Compound; Symmetry; Method; Enthalpy of formation [eV atom⁻¹]
(POBr3)(Br2); P21/m, #11; r2SCAN+D4; -0.59